DFT results

When Ce-doped polar orthorhombic Hf0.25Zr0.75O2 (Pca2₁) with Ce on 6.25% of cation sites (stress-free, one quasi-random Zr23Hf7Ce2O64 cell, uniform polarization reversal through the tetragonal structure) is calculated with DFT-LDA (remark: the same calculation in r2SCAN+rVV10 missed its lab check; real films switch at far lower fields), the intrinsic coercive field from the maximum slope of the switching path, forward is 10.0 MV/cm and the backward intrinsic coercive field (maximum-slope estimate from the switching path) is 9.5 MV/cm.